With DFT-r2SCAN, we obtain for P on Hf's site in monoclinic HfO2 (space group P21/c) (net spin 0 μB at charge +1 and 1 μB at charge 0, in a metastable form at charge 0) (remark: one charge is never the lowest (negative U); the host also self-traps holes; such energies were too low in their lab check) a vertical transition energy for radiative hole capture, initial charge state 0 of 3.15 eV.